First-principles data

formula; symmetry; system; functional; remark; result
gas-phase formation of Ta(OOH)Cl4 and HCl from TaCl5 and H2O2 by protonolysis; -; -; PW6B95-D3(BJ)//ωB97X-D3(BJ); the same calculation in ωB97M-V missed its lab check on activation energies; activation enthalpy at 298 K (from separated reactants, singlet path) 14.3 kJ/mol
YNiAl2; Cmcm; r2SCAN structure, axes a < c < b; LAK; -; mean Fermi velocity 5.68 ×10⁵ m/s
[Co(C4H5O6)(H2O)4]⁺(aq); -; "octahedral, quartet, ligand bound by 1 alcohol OH and 1 carboxyl O, protonated at alcohol O, carboxyl O and coordinated alcohol O; ligand, in any protonation state: L-tartrate"; B3LYP-D4/C-PCM with no outer waters; -; highest harmonic wavenumber 3831 cm-1
one Ru atom on unsupported monolayer h-BN with one missing B atom; -; where it lands; r2SCAN+rVV10; this method missed its lab check; distance from the sheet's mid-plane 1.27 Å
(11-23) symmetric tilt grain boundary about the [1-100] axis in hcp Os; -; -; DFT-r2SCAN; this method missed its lab check; "grain boundary energy 2.345 J/m²; excess volume per area 0.31 Å"
B2H6 on amorphous HfO2 with 6.7 OH/nm²; -; coverage 0.84 per nm², intact; r2SCAN+rVV10; "not checked against measurements; one small patch, and a learned potential made the glass"; adsorption energy (negative if bound) -0.57 eV
gaseous BiBr2⁺; -; singlet, cation of: bismuth dibromide; ωB97X-D3(BJ); -; "Hirshfeld charge on the Bi atom 0.90 e; Hirshfeld charge on each Br atom 0.05 e"
clean Cu(111) surface; -; "tetrakis(ethylmethylamido)hafnium adsorbed on a full inhibitor layer of butanethiol (bound by BuSH → C4H9S* + ½ H2; 6.1 per nm²), less one molecule per cell,, 1.48 nm² cell"; rev-vdW-DF2//r2SCAN+rVV10; not checked against measurements; molecular adsorption energy (negative if bound) -0.58 eV
the gas-phase dissociative ionization e⁻ + Ru(EtCp)Me(CO)2 → RuMe(CO)2 + EtCp⁺ + 2 e⁻; -; -; ωB97M-V//ωB97X-D3(BJ); "not checked against measurements; a ground state's spin is unsure"; thermochemical threshold energy at 0 K 12.14 eV
a-GaZnO (Ga:Zn = 1:5); -; "O atom (bonded to 1 Ga and 3 Zn; 2.68 Å from the defect) at an O vacancy holding two H (charge 0; as two H on metals; the missing O was bonded to 2 Ga and 1 Zn; nearest metals Ga at 1.7 Å, Zn at 1.9 Å, Ga at 2.9 Å, Zn at 3.4 Å and Zn at 3.6 Å)"; DFT-r2SCAN; "not checked against measurements; a learned potential made the glass; includes a lasting rearrangement of the glass; with the core hole its sign may differ"; "initial-state O 1s binding-energy shift (relative to its element's mean in the defect-free film) -0.24 eV; initial-state O 1s binding-energy shift (relative to the same atom without the defect) -0.81 eV"
InAl7N8; Cm; interstitial Ta, an ordered alloy; r2SCAN with HSE06 band edges; "a lower state may be missing; spin-orbit coupling matters here, and is left out; less sure for a partly filled d or f shell; an unsure finite-size correction; the host's gap may be too narrow"; "transition level above valence band (+4/+3) 1.75 eV; transition level below conduction band (+4/+3) 2.78 eV; transition level above valence band (+3/+2) 2.62 eV; transition level below conduction band (+3/+2) 1.91 eV"
am-InGaZnO4; -; "O atom (bonded to 3 In and 1 Ga; to 2 In and 1 Ga without the defect; 3.14 Å from the defect) at an O vacancy holding two H (charge 0; as one H on metal and a hydroxyl; the missing O was bonded to 3 In; nearest metals In at 2.0 Å, In at 2.1 Å, In at 2.3 Å, Zn at 3.0 Å and Zn at 3.2 Å)"; DFT-r2SCAN; "such values missed their lab check; a learned potential made the glass; it may ionize in a larger cell; includes a lasting rearrangement of the glass"; "quadrupole coupling C_Q of ¹⁷O -1.65 MHz; field-gradient asymmetry η 0.78"
Cl on O's site in amorphous In-Ga-Zn oxide (In:Ga:Zn = 4:2:3); -; mean over sites, Fermi level at the conduction band minimum, against ½Cl2 and ½O2; HSE06 (relaxed in HSE06); "a learned potential made the glass; not checked against measurements; some of its traps are shallow in r2SCAN, and may ionise in a larger cell"; formation energy (charge -1) 3.55 eV
adsorbed NO on Al/Rh-terminated RhAl(110); -; -; detailed balance with unit sticking on rev-vdW-DF2; this method missed its lab check on binding energies; "log10 of the desorption rate constant in s⁻¹ (200 °C) -1.6; log10 of the desorption rate constant in s⁻¹ (300 °C) 1.5; log10 of the desorption rate constant in s⁻¹ (400 °C) 3.6"
diamond cubic Si; -; substitutional Zn dopant paired with a substitutional Ge dopant, charge +1, spin 3/2, about C3v symmetry, nucleus: Si with 3 Si at 2.35 to 2.36 Å and 1 Ge at 2.39 Å, 3.95 Å from the atom with the most spin, mean of 3 alike; PBEsol on HSE06 geometries; "the ground state is unsure; probably depends on the cell's size; sensitive to the k-mesh"; net spin on the atom (in its Voronoi cell) 0.041 electrons
gaseous BH(OMe)⁻; -; singlet, anion of: hydrido(methoxo)boron; ωB97X-D3(BJ); -; "B-H distance (center to ligand) 1.250 Å; B-O distance 1.402 Å; H-B-O angle 104 degrees"
Al; Fm-3m; free-standing (111) slab, 1.84 nm thick,, 8 atomic layers, 300 K, current along [10-1]; DFT-r2SCAN; not checked against measurements; "ballistic conductance per width 25.8 G₀/nm; ballistic conductance per cross-sectional area 1.08 ×10¹⁵ S/m²; ratio to the bulk's ballistic conductance per area 0.790; ratio to the bulk's conductivity (at the same constant relaxation time) 0.649"
clean Mo(110) surface; -; Hf atom (bonded to 4 N, and to Mo of the surface) of intact adsorbed Hf(NMe2)4, coverage 0.89 per nm²; RPBE ΔSCF on r2SCAN+rVV10 geometries; "not checked against measurements; less sure for a transition metal in a compound"; core-level Hf 4f7/2 binding-energy shift (relative to Hf bonded to 4 N in gaseous Hf(NMe2)4, after adding the adsorbate-free surface's work function) -0.55 eV
a-InGaZnO (In:Ga:Zn = 1:3:6); -; "O atom (bonded to 2 Ga and 1 Zn; to 2 Ga and 2 Zn without the defect; 2.68 Å from the defect) at an O vacancy (charge +2; the missing O was bonded to 1 In, 1 Ga and 1 Zn; nearest metals Ga at 2.3 Å, Zn at 2.4 Å, In at 2.5 Å, Ga at 2.7 Å and Zn at 3.2 Å)"; DFT-r2SCAN; "such values missed their lab check; a learned potential made the glass"; "quadrupole coupling C_Q of ¹⁷O 5.27 MHz; field-gradient asymmetry η 0.77"
cubic GaAs; -; Mg substitutional on Ga, charge -1, no free-carrier scattering, 1e20 defects/cm³; PBEsol (partly with r2SCAN force constants) + T-matrix and Boltzmann transport; the same calculation in r2SCAN missed its lab check on dopants that give free carriers; lattice thermal conductivity at 300 K (with only the defect's mass change) 32.2 W/(m K)
interstitial Co solute atom in hydrogenated amorphous silicon carbonitride SiCN:H (39% H); -; charge -1, Fermi level at mid-gap, mean over cells' lowest sites; HSE06 on r2SCAN geometries; "not checked against measurements; the glass is a bond-switching model; this method may prefer other sites"; solution energy (against a free Co atom) -0.74 eV
HfF4 surface with (100) orientation; -; reaction Hf(CO)* + 4 F* → Hf vacancy + HfF4(CO)(g) at a top Hf atom (originally bonded to 6 F), 1.52 nm² cell; r2SCAN+rVV10; not checked against measurements; desorption energy of the etch product 3.84 eV
AlSb; F-43m; Be on Al's site at the intrinsic stacking fault on (111), charge -1, relative to its site in the bulk on the polar fault's lower-energy side; PBEsol on rescaled r2SCAN geometries (VASP); "not checked against measurements; uncertain by about 0.005 eV from the potential step across the fault"; "site energy (0.5 Å from the fault's middle towards the cation face, in hexagonal stacking) 0.035 eV; site energy (3.1 Å from the fault's middle towards the anion face, in hexagonal stacking) 0.026 eV; site energy (4.0 Å from the fault's middle towards the cation face, in cubic stacking) 0.015 eV"
bare W(110); -; "reaction WCl5 → WCl4* + Cl* at a full inhibitor layer of (dimethylamino)trimethylsilane (bound by SiMe3(NMe2) → SiC5H14N* + ½ H2; 2.0 per nm²), less one molecule per cell,, 1.48 nm² cell"; optB88-vdW//r2SCAN+rVV10; "not checked against measurements; from a constrained structure, not a true saddle"; "transition-state energy (relative to the separated reactants) -6.01 eV; activation barrier (from the adsorbed state) 0.18 eV"
clean Ru(0001) surface; -; "N atom (in NH; bonded to H, and to 3 Ru of the surface) of the adsorbed product of the step NH2* → NH* + H* (earlier: NH2 is adsorbed alone), coverage 0.99 per nm²"; r2SCAN ΔSCF on r2SCAN+rVV10 geometries; "not checked against measurements; the product may have lower forms"; "core-level N 1s binding-energy shift (relative to N bonded to 3 H in gaseous NH3, after adding the adsorbate-free surface's work function) -2.87 eV; initial-state part of the N 1s shift (relative to N bonded to 3 H in gaseous NH3, after adding the adsorbate-free surface's work function) 2.51 eV; final-state (screening) part of the N 1s shift (relative to N bonded to 3 H in gaseous NH3, after adding the adsorbate-free surface's work function) -5.38 eV"
MgO(100) from a bare start, with 2.8 O per nm² substituted, each by 2 Br; -; removal of one surface atom as MgBr2(g), 1.41 nm² cell; RPBE//r2SCAN+rVV10; "not checked against measurements; a rebuilt layer, which a real surface needn't reach; an upper bound"; removal energy (at the easiest site found, with any ligands taken from the surface) 1.30 eV
reaction Mo(Cp)* → Mo* + (Cp)* on Mo/N-terminated β-Mo2N(001); -; -; optB88-vdW//rev-vdW-DF2; "the same calculation in rev-vdW-DF2 missed its lab check; no saddle, and the path may rise further"; energy of the proposed path's top above the adsorbed reactant 1.07 eV
Ca-Ti co-doped h-BN-like AlN (16.7% Ca, 16.7% Ti of cation sites), constrained to be planar; -; stress-free, one quasi-random Al32Ca8Ti8N48 cell; r2SCAN+rVV10; not checked against measurements; "lattice constant a 3.430 Å; lattice constant c 4.313 Å"
vapor-phase conversion of BCl3 and SiH3 into BCl2 and SiH3Cl by an abstraction mechanism; -; -; ωB97M-V//ωB97X-D3(BJ); -; "Eckart tunneling factor at the highest transition state (100 °C) 1; Eckart tunneling factor at the highest transition state (200 °C) 1; Eckart tunneling factor at the highest transition state (300 °C) 1; Eckart tunneling factor at the highest transition state (400 °C) 1"
surface-fluorinated monoclinic ZrO2(-111) (F coverage: 18.0 atoms/nm²); -; reaction Zr(NMe2)2* + F* + Ga(NMe2)3(g) → Zr(NMe2)3* + GaF(NMe2)2(g) at a top Zr atom (originally bonded to already come out onto the surface, 6.4 Å from its site, and has 6 F), in a rebuilt form of the surface, 1.33 nm² cell; rev-vdW-DF2//r2SCAN+rVV10; "not checked against measurements; includes a rearrangement of the surface; the surface has many rebuilt forms, and lower ones may exist; the surface is metastable, as it has a lower form"; reaction energy of the ligand's uptake 0.67 eV
a-SiO2 (4.1 OH/nm²); -; ethanol adsorbed, 1.45 nm² cell; r2SCAN+rVV10; "not checked against measurements; one patch of a glass that a learned potential made; the slab has a lower form"; molecular adsorption energy (negative if bound) -1.00 eV
perovskite-structured SrTiO3; -; (110) film at +0.5% biaxial strain, space group Cc, pseudocubic axes a ≤ b, single domain at 0 K and fixed strain; DFT (LDA); "the same calculation in r2SCAN+rVV10 missed its lab check; a very soft mode makes the permittivity uncertain normal to the film; functionals disagree over twofold along one direction; functionals disagree on how polar it is; the cell is polar, so this may be a frozen ferroelectric's response; its symmetry isn't settled; omits the quantum motion that keeps real SrTiO3 non-polar"; "lowest principal static permittivity 660; middle principal static permittivity 2490; highest principal static permittivity 6150"